We ran DFT-HSE06 on MgCdSnSe3 [Cm] and found that its computed bandgap energy is 0.63 eV.
When TlCdRhCl6 [P312] is calculated with PBEsol+DMFT, the computed bandgap energy is 2.12 eV.